DFT results

* LaPd<sub>3</sub>(100) on Te(10-10): r2SCAN+rVV10 minimum interfacial distance 2.57 Å, dipole-induced potential shift at the interface -1.61 eV
* Ta<sub>2</sub>GaC(0001) on WS<sub>2</sub>(0001): r2SCAN+rVV10 minimum interfacial distance 2.50 Å, dipole-induced potential shift at the interface 0.432 eV
* I4/mmm Na4OI2(001) on Pn-3m Ag2O(100): r2SCAN+rVV10 minimum interfacial distance 2.34 Å, dipole-induced potential shift at the interface -0.683 eV
* Al(111) on PbSb<sub>2</sub>O<sub>6</sub>(10-11): r2SCAN+rVV10 minimum interfacial distance 1.81 Å, dipole-induced potential shift at the interface -0.440 eV
* Ta<sub>5</sub>B<sub>6</sub>(010) on WSe<sub>2</sub>(0001): r2SCAN+rVV10 minimum interfacial distance 2.92 Å
* NiSi(001) on ferroelectric orthorhombic ZrO<sub>2</sub>(100): r2SCAN+rVV10 minimum interfacial distance 1.71 Å, dipole-induced potential shift at the interface 0.310 eV
* Ca(100) on MgO(100), coincidence cell 2: r2SCAN+rVV10 minimum interfacial distance 2.51 Å, dipole-induced potential shift at the interface 1.21 eV
* Au(110) on TlAsS<sub>2</sub>(10-1), coincidence cell 3: r2SCAN+rVV10 minimum interfacial distance 2.38 Å, dipole-induced potential shift at the interface 0.971 eV
* Fm-3m PrH2(110) on Pnnm CaBr2(110): r2SCAN+rVV10 minimum interfacial distance 2.83 Å, dipole-induced potential shift at the interface -1.21 eV
* Fm-3m Pt(111) on Pnnm In4Se3(010): r2SCAN+rVV10 minimum interfacial distance 2.37 Å, dipole-induced potential shift at the interface 1.43 eV
* P4/mbm YB4(001) on P2/c ScNbO4(010): r2SCAN+rVV10 minimum interfacial distance 2.24 Å, dipole-induced potential shift at the interface -0.212 eV
* TaN(10-11) [P-62m] on Ca<sub>3</sub>VN<sub>3</sub>(100), coincidence cell 2: r2SCAN+rVV10 minimum interfacial distance 2.00 Å, dipole-induced potential shift at the interface 2.05 eV
* Imm2 Cu2SnTe3(101) on P-3m1 Ge2As2Te5(0001): r2SCAN+rVV10 minimum interfacial distance 2.75 Å, dipole-induced potential shift at the interface -0.334 eV
* Ta<sub>2</sub>AlC(0001) on BAs(110): r2SCAN+rVV10 minimum interfacial distance 2.26 Å, dipole-induced potential shift at the interface 0.331 eV
* hexagonal MoS<sub>2</sub>(0001) on Cu<sub>3</sub>NbS<sub>4</sub>(110): r2SCAN+rVV10 minimum interfacial distance 2.20 Å
* Cu(100) on BaHI(001): r2SCAN+rVV10 minimum interfacial distance 2.65 Å, dipole-induced potential shift at the interface 0.693 eV
* α-W(111) on MgTe(10-10): r2SCAN+rVV10 minimum interfacial distance 2.74 Å, dipole-induced potential shift at the interface -0.427 eV
* TiAl<sub>3</sub>(112) on Ge<sub>2</sub>ON<sub>2</sub>(110): r2SCAN+rVV10 minimum interfacial distance 2.04 Å, dipole-induced potential shift at the interface -0.253 eV
* hexagonal NbN(10-10) on CdGeAs<sub>2</sub>(100): r2SCAN+rVV10 minimum interfacial distance 1.91 Å, dipole-induced potential shift at the interface 0.930 eV
* Pa-3 PdAs2(110) on P63/mmc InSe(0001): r2SCAN+rVV10 minimum interfacial distance 3.05 Å, dipole-induced potential shift at the interface 0.209 eV
* NbGe<sub>2</sub>(0001) on B(10-11): r2SCAN+rVV10 minimum interfacial distance 2.04 Å
* Fm-3m Au(111) on I4/mmm Sr4As2O(101), fit 2: r2SCAN+rVV10 minimum interfacial distance 2.57 Å, dipole-induced potential shift at the interface 2.97 eV
* LaSe(100) on HfO<sub>2</sub>(001) [Pbca]: r2SCAN+rVV10 minimum interfacial distance 2.27 Å, dipole-induced potential shift at the interface -1.65 eV
* TaB<sub>2</sub>(0001) on PbO(100): r2SCAN+rVV10 minimum interfacial distance 1.88 Å, dipole-induced potential shift at the interface 1.76 eV